Simulation summary

Calculations on AuHgPd2 [#123] with r²SCAN yield a G-modulus of 37 GPa and an elastic modulus of 103 GPa.
Calculations on NaSbSe3Sr [#1] with HISS yield a calculated E_g (HISS) of 2.42 eV and a calculated HISS minimum direct gap minus fundamental gap of 0.05 eV.